Simulation summary

InCu3Te4 (I-42m) by DFT (r2SCAN) -> compression modulus 55 GPa
Fe15Ti16Sc (Fm-3m) by DFT (r2SCAN) -> compression modulus 106 GPa
Al3V12C8 (P63/mcm) by DFT-PBEsol -> compression modulus 214 GPa
Sn3SrCs4Se9 (R3) by DFT (r2SCAN) -> compression modulus 17 GPa